LAK on r2SCAN geometries gives a Zn atom (bonded to 4 O; 3.08 Å from the defect) at an O vacancy holding one H (charge +1; as H on metal; the missing O was bonded to 1 Ga and 3 Zn; nearest metals Ga at 1.8 Å, Zn at 1.9 Å, Zn at 2.9 Å, Zn at 3.1 Å and Ga at 3.3 Å) in amorphous InGaZnO4 cooled from the melt at 3 K/ps (remark: such values missed their lab check; a learned potential made the glass; includes a lasting rearrangement of the glass) a ⁶⁷Zn quadrupole coupling C_Q (eQV_zz/h) of -22.4 MHz.
LAK on r2SCAN geometries predicts that a Zn atom (bonded to 4 O; 3.23 Å from the defect) at an O vacancy holding one H (charge -1; as H on metal; the missing O was bonded to 2 Ga and 1 Zn; nearest metals Ga at 1.4 Å, Zn at 1.5 Å, Ga at 2.1 Å, Zn at 3.1 Å and Ga at 3.3 Å) in amorphous Ga-Zn mixed oxide with a molar Ga-to-Zn ratio of 2:1 (remark: such values missed their lab check; a learned potential made the glass; metals trap two of the electrons, and in HSE06 such forms are almost never as stable as charge +1) has a ⁶⁷Zn quadrupole coupling C_Q (eQV_zz/h) of 25.2 MHz.
HSE06 on r2SCAN geometries predicts that a Zn atom (bonded to 4 O and 1 H; to 5 O without the defect; 1.93 Å from the defect) at an O vacancy holding one H (charge -1; as H on metal; the missing O was bonded to 2 Ga and 2 Zn; nearest metals Ga at 1.4 Å, Ga at 1.7 Å, Ga at 2.1 Å, Ga at 3.0 Å and Ga at 3.6 Å) in amorphous Ga-Zn mixed oxide with a molar Ga-to-Zn ratio of 5:1 (remark: such values missed their lab check; a learned potential made the glass; metals trap two of the electrons, and in HSE06 such forms are almost never as stable as charge +1) has a ⁶⁷Zn quadrupole coupling C_Q (eQV_zz/h) of -12.4 MHz.
r2SCAN meta-GGA predicts that a Zn atom (bonded to 4 O; 3.79 Å from the defect) at interstitial H (charge -1; as a hydroxyl; nearest metals Zn at 2.2 Å, Zn at 2.4 Å, Zn at 2.4 Å, In at 2.6 Å and Zn at 2.7 Å) in amorphous In-Zn mixed oxide with a molar In-to-Zn ratio of 1:3 (remark: such values missed their lab check; a learned potential made the glass; it may ionize in a larger cell; metals trap two of the electrons, and in HSE06 such forms are almost never as stable as charge +1; includes a lasting rearrangement of the glass) has a ⁶⁷Zn quadrupole coupling C_Q (eQV_zz/h) of 47.1 MHz and an EFG asymmetry parameter η of 0.25.
r2SCAN meta-GGA predicts that a Zn atom (bonded to 4 O and 1 H; to 4 O without the defect; 1.99 Å from the defect) at an O vacancy holding two H (charge 0; as two H on metals; the missing O was bonded to 2 In and 1 Zn; nearest metals In at 2.1 Å, In at 2.1 Å, Zn at 2.2 Å, In at 3.2 Å and Zn at 3.2 Å) in amorphous In-Ga-Zn-O (In:Ga:Zn = 5:1:3) (remark: such values missed their lab check; a learned potential made the glass) has a ⁶⁷Zn quadrupole coupling C_Q (eQV_zz/h) of 17.3 MHz and an EFG asymmetry parameter η of 0.71.
r2SCAN meta-GGA predicts that a Zn atom (bonded to 5 O; 3.76 Å from the defect) at an O vacancy holding one H (charge +1; as H on metal; the missing O was bonded to 2 Ga and 1 Zn; nearest metals Zn at 1.9 Å, Ga at 1.9 Å, Ga at 1.9 Å, Ga at 3.2 Å and Ga at 3.4 Å) in amorphous In-Ga-Zn-O (In:Ga:Zn = 1:1:4) (remark: such values missed their lab check; a learned potential made the glass) has a ⁶⁷Zn quadrupole coupling C_Q (eQV_zz/h) of 14.8 MHz and an EFG asymmetry parameter η of 0.32.
LAK on r2SCAN geometries predicts that a Zn atom (bonded to 5 O; 3.06 Å from the defect) at interstitial H (charge -1; as a hydroxyl; nearest metals In at 2.2 Å, Zn at 2.4 Å, Zn at 2.5 Å, In at 2.5 Å and In at 2.9 Å) in amorphous In-Ga-Zn-O (In:Ga:Zn = 5:1:6) (remark: such values missed their lab check; a learned potential made the glass; metals trap two of the electrons, and in HSE06 such forms are almost never as stable as charge +1; includes a lasting rearrangement of the glass) has a ⁶⁷Zn quadrupole coupling C_Q (eQV_zz/h) of 12.8 MHz.
r2SCAN meta-GGA predicts that a Zn atom (bonded to 4 O; 2.51 Å from the defect) at interstitial H (charge -1; as a hydroxyl; nearest metals Zn at 2.4 Å, Ga at 2.5 Å, Zn at 2.5 Å, Zn at 2.5 Å and Ga at 3.0 Å) in amorphous Ga-Zn oxide (Ga:Zn = 1:2) (remark: such values missed their lab check; a learned potential made the glass; metals trap two of the electrons, and in HSE06 such forms are almost never as stable as charge +1) has a ⁶⁷Zn quadrupole coupling C_Q (eQV_zz/h) of -15.6 MHz and an EFG asymmetry parameter η of 0.17.
HSE06 on r2SCAN geometries predicts that a Zn atom (neighbours O at 1.95, 1.95, 1.98 and 1.99 Å; nearest metal Zn at 2.75 Å; 3.22 Å from the defect) at an O vacancy (charge +2; the missing O was bonded to 1 In, 2 Ga and 1 Zn; nearest metals In at 2.2 Å, Ga at 2.2 Å, Ga at 2.4 Å, Zn at 3.1 Å and Ga at 3.2 Å) in amorphous In-Ga-Zn-O (In:Ga:Zn = 4:2:3) (remark: such values missed their lab check; a learned potential made the glass; the structure isn't a minimum in HSE06) has a ⁶⁷Zn quadrupole coupling C_Q (eQV_zz/h) of 19.6 MHz and an EFG asymmetry parameter η of 0.71.
HSE06 on r2SCAN geometries gives a Zn atom (with a share of the trapped electrons; neighbours O at 1.97, 2.02 and 2.19 Å; nearest metal Ga at 2.55 Å; 1.58 Å from the defect) at an O vacancy (charge 0; the missing O was bonded to 1 In, 1 Ga and 1 Zn; nearest metals Ga at 1.5 Å, Zn at 1.6 Å, In at 2.2 Å, Zn at 3.3 Å and Zn at 3.4 Å) in amorphous In-Ga-Zn oxide (In:Ga:Zn = 2:1:2) (remark: such values missed their lab check; a learned potential made the glass) a ⁶⁷Zn quadrupole coupling C_Q (eQV_zz/h) of 20.6 MHz and an EFG asymmetry parameter η of 0.58.
LAK on r2SCAN geometries predicts that a Zn atom (bonded to 5 O; 3.81 Å from the defect) at interstitial H (charge +1; as a hydroxyl; nearest metals Ga at 2.4 Å, Zn at 2.4 Å, Zn at 2.6 Å, Ga at 3.2 Å and Zn at 3.4 Å) in amorphous In-Ga-Zn-O (In:Ga:Zn = 1:3:6) (remark: such values missed their lab check; a learned potential made the glass) has a ⁶⁷Zn quadrupole coupling C_Q (eQV_zz/h) of -26.5 MHz.
r2SCAN meta-GGA gives a Zn atom (bonded to 5 O at 1.98 to 2.23 Å) in amorphous In-Ga-Zn-O (In:Ga:Zn = 3:1:2) (defect-free, melt-quenched sample 3) (remark: such values missed their lab check; a learned potential made the glass) a ⁶⁷Zn quadrupole coupling C_Q (eQV_zz/h) of 13.0 MHz and an EFG asymmetry parameter η of 0.67.
r2SCAN meta-GGA predicts that a Zn atom (neighbours O at 1.92, 1.96 and 1.99 Å; H at 1.69 Å; nearest metal Ga at 2.91 Å; 1.69 Å from the defect) at an O vacancy holding one H (charge -1; as H on metal; the missing O was bonded to 1 Ga and 3 Zn; nearest metals Zn at 1.7 Å, Zn at 1.8 Å, Zn at 2.3 Å, Ga at 2.8 Å and In at 3.5 Å) in amorphous In-Ga-Zn-O (In:Ga:Zn = 1:2:1) (remark: such values missed their lab check; a learned potential made the glass; metals trap two of the electrons, and in HSE06 such forms are almost never as stable as charge +1) has a ⁶⁷Zn quadrupole coupling C_Q (eQV_zz/h) of 18.7 MHz and an EFG asymmetry parameter η of 0.69.
LAK on r2SCAN geometries gives a Zn atom (bonded to 4 O; to 5 O without the defect; 2.67 Å from the defect) at an O vacancy holding two H (charge 0; as two H on metals; the missing O was bonded to 2 In, 1 Ga and 1 Zn; nearest metals In at 1.6 Å, Ga at 1.8 Å, Zn at 2.7 Å, In at 3.3 Å and Ga at 3.8 Å) in amorphous In-Ga-Zn oxide (In:Ga:Zn = 1:3:2) (remark: such values missed their lab check; a learned potential made the glass; the structure isn't a minimum in HSE06; includes a lasting rearrangement of the glass) a ⁶⁷Zn quadrupole coupling C_Q (eQV_zz/h) of 29.7 MHz.
r2SCAN with semicore states gives a Zn atom (bonded to 4 O at 1.87 to 2.20 Å) in amorphous In-Ga-Zn-O (In:Ga:Zn = 10:1:1) (defect-free, melt-quenched sample 1) (remark: such values missed their lab check; a learned potential made the glass) a ⁶⁷Zn quadrupole coupling C_Q (eQV_zz/h) of 48.2 MHz.
r2SCAN with semicore states predicts that a Zn atom (bonded to 5 O at 1.92 to 2.42 Å) in amorphous In-Zn oxide (In:Zn = 1:5) (defect-free, quenched sample 1) (remark: such values missed their lab check; a learned potential made the glass) has a ⁶⁷Zn quadrupole coupling C_Q (eQV_zz/h) of 16.0 MHz.